Simulation summary

a shorted capacitor of polar (Pca21) Hf0.5Zr0.5O2 (001) between W(110) electrodes, 8 cation planes thick, ordered alloy, bcc W strained to fit the film, abrupt single-domain model, polarization counted from cubic fluorite, with 1/2 F added for each outermost cation at its top interface, polarized toward the top interface, at the interface that the polarization points toward by r²SCAN+rVV10 (remark: not checked against measurements; the film reconstructed here) => max. height of film O above the film's terminating cation layer 1.46 angstrom